Simulation summary

Formula  System  Theory  Remark  Result
Al vacancy close to the SiO₂/Al₀.₂₅Ga₀.₇₅N interface for the two polar orientations of Al₀.₂₅Ga₀.₇₅N  IF 1, metal-face (0001) Al₀.₂₅Ga₀.₇₅N against SiO₂, depth 5.9 Å in Al₀.₂₅Ga₀.₇₅N, NN: 4 N  DFT-HSE06  one site in one model; the defect moves or rebonds away from this site; not converged with the cell's size; an unsure charge correction; a broken-symmetry spin state; this method missed its lab check  transition level above valence band of Al0.25Ga0.75N (+3/0) 0.97 eV; transition level below conduction band of Al0.25Ga0.75N (+3/0) 2.75 eV; transition level above valence band of amorphous SiO2 (+3/0) 1.86 eV; transition level below conduction band of amorphous SiO2 (+3/0) 5.61 eV
interstitial H near the interface of Al2O3 on Al0.25Ga0.75N(0001)  4.8 Å into the amorphous Al2O3 from interface 1, the Ga face, (0001), of Al0.25Ga0.75N against Al2O3, bonded to 1 O at charge +1, bonded to 1 Al at charge -1  TASK  one site in one model; the same calculation in HSE06 missed its lab check  transition level above valence band of Al0.25Ga0.75N (+1/-1) 2.79 eV
V_Ga near the interface of Si₃N₄ on the polar faces of Al₀.₂₅Ga₀.₇₅N  IF 1, metal-face (0001) Al₀.₂₅Ga₀.₇₅N against Si₃N₄, depth 5.8 Å in Al₀.₂₅Ga₀.₇₅N, NN: 4 N  TASK  one site in one model; a metastable level in HSE06; the defect moves or rebonds away from this site; the same calculation in HSE06 missed its lab check  transition level above valence band of Al0.25Ga0.75N (+3/0) 0.42 eV